Tl5F3Br2(010) [C2/m], 4.3-Å-thick slab by HSE03+SOC -> theoretical smallest direct gap 3.811 eV
ScGa2In3N6 [Pmm2] by HSE06 -> volume 13.8 Å³ per atom
Cd3Mg2S4Te(11-20) [R3m], 8.3-Å-thick slab by HISS -> electron affinity 3.64 eV
Ir5Ca2B4 [Fmmm] by HSE06 -> density of states within about 0.4 eV of the Fermi level 0.240 states/eV per atom
Rh3La2MgGe4 [P-4m2], neutral rhodium antisite on the germanium site (site 1 of 3), 30 atoms per supercell by HISS -> density of states within about 0.4 eV of the Fermi level 0.460 states/eV per atom
Ni2WTiSi2(010) [P2_1/m], 9.0-Å-thick slab by LDA -> density of states within about 0.2 eV of the Fermi level 0.743 states/eV per atom
SnGe3 [I-42d], (110) surface, 8.3 Å film, hydrogen-capped by PBEsol -> ionization potential 4.43 eV
AgCuPt3W [I4/mmm] by LDA (VWN) (remark: doubtful: it includes the strain energy of another functional's geometry) -> energy of mixing from WPt3Cu2 and WPt3Ag2 in the P4/mmm structure 32.11 meV/atom